low-density non-crystalline SiO$_{2}$, one H2O molecule, at the bottleneck of one simulation cell, centered 3.12 Å from the nearest atom of the unperturbed glass, shortest guest–host contact H···O 2.25 Å; transition-state theory on r²SCAN+rVV10 (remark: not checked against measurements; the glass is a bond-switching model; may hold only below about 10^5 Pa; a lower path may be missing; uncertain by an order of magnitude or more; a real film may be far more permeable); log10 of that cell's dilute-gas permeability in mol/(m s Pa) at 25 °C: -10.2
OSG (SiCOH) with two methyl groups per three Si atoms (modeled as Si$_{27}$C$_{18}$O$_{45}$H$_{54}$), one Cl2 molecule, at the bottleneck of one simulation cell, centered 1.84 Å from the nearest atom of the unperturbed glass, shortest guest–host contact Cl···H 2.53 Å; transition-state theory on r²SCAN+rVV10 (remark: not checked against measurements; the glass is a bond-switching model; may hold only below about 10^5 Pa; for the intact gas, which may also react with the glass; a lower path may be missing; uncertain by an order of magnitude or more; a real film may be far more permeable); log10 of that cell's dilute-gas permeability in mol/(m s Pa) at 25 °C: -21.9